Simulation summary

Within r2SCAN, CaIn2 (P63/mmc) is found to have an E_f of -0.59 eV per atom. Co2Be (I4/mcm) was studied in PBE, where its E_f equals -0.13 eV per atom. LaAgO2 (P63/mmc) was studied in r2SCANh, where its E_f equals -2.39 eV per atom. Te2Ti5Zr (P-4m2) was studied in PBE, where its E_f equals -0.31 eV per atom. FeNi2Pt (P4/mmm) was studied in r2SCAN, where its E_f equals -0.24 eV per atom. SrRu2P2 (I4/mmm) was studied in r2SCAN+rVV10, where its E_f equals -1.03 eV per atom. V2Re3Ru2Al3 (P4/mmm) was studied in r2SCAN, where its E_f equals -0.50 eV per atom. Ba2InSbSe5 (Cmc21) was studied in r2SCAN, where its E_f equals -1.40 eV per atom. Bi3Cs2Tl (P63/mmc) was studied in r2SCAN+rVV10, where its E_f equals -0.41 eV per atom. Within r2SCAN+rVV10, CdInLuZr5 (P4/mmm) is found to have an E_f of -0.18 eV per atom. O2RbY (R-3m) was studied in r2SCAN+rVV10, where its E_f equals -3.02 eV per atom. Within r2SCAN+D4, (C2H6O)2(Br2) (C2) is found to have an E_f of -0.36 eV per atom. B2FO3Rb (P3) was studied in r2SCAN, where its E_f equals -2.70 eV per atom. Ba3O7Zr2 (I4/mmm) was studied in r2SCAN, where its E_f equals -3.47 eV per atom. Within r2SCAN+rVV10, Cs2Al2SiAs4 (P42/mcm) is found to have an E_f of -0.59 eV per atom. Within r2SCAN+U+rVV10, Cl6Li3Mo (P31m) is found to have an E_f of -1.67 eV per atom.